Formula  Case  Theory  Remark  Net s spin on the atom (in its PAW sphere) [electrons]  Net p spin on the atom (in its PAW sphere) [electrons]
InGaZnO4 in the amorphous phase  O atom (neighbours Ga at 1.84 Å (which has 4 O), Ga at 1.89 Å (3 O), Zn at 1.92 Å (5 O); 2.82 Å from the defect) at an O vacancy (charge +1; the missing O was bonded to 1 In and 3 Ga; nearest metals Ga at 2.0 Å, Ga at 2.3 Å, Ga at 2.4 Å, In at 2.5 Å and Ga at 3.7 Å)  LAK on r2SCAN geometries  a learned potential made the glass; it may ionize in a larger cell; this form is never the stable one in HSE06  0.007  0.039